First-principles data

Calculations on Pd2HfO5 (Pnma) with r²SCAN yield a density of 8.64 g/cm3, a formation energy with respect to competing phases of 38 meV per atom and an E<sub>coh</sub> of 5.30 eV/atom.